First-principles data

MgCd2ZnO4 (C2/m), (010) surface, 6.3 Å film by r²SCAN -> surface energy 1.54 J m-2